DFT results

Formula, Symmetry, Case, Theory, Result, experiment
rhombohedral GaAl3As3Bi, "R3m, No. 160", -, LDA, lowest zone-centre optic mode frequency (negative when imaginary) 36.42 cm-1, -
CoGe, Pm-3m, -, r2SCAN, V/N 12.2 A^3/atom, -
chalcopyrite copper gallium disulfide, "I-42d, No. 122", -, PBEsol, K_0 89 GPa, bulk modulus 96 GPa (chalcopyrite)
rhombohedral TiPtSi4, "R-3m, No. 166", -, PET-OMat-S (machine-learned potential), K_0 121 GPa, -
Hf2GeSiO8, Cmm2, -, PBE, V/N 10.7 A^3/atom, -
rhombohedral NiAgCu4Al2, "R3m, No. 160", -, PBE, calculated band gap 0.00 eV, -
Na13AgNi2O9, P3, -, PBE+U, formation enthalpy -1.33 eV atom⁻¹, -
orthorhombic ordered Hf0.25Zr0.5Ti0.25O2, "C222, No. 21", "(001) biaxial strain, ε = -3%", LDA, V/N 12.8 A^3/atom, -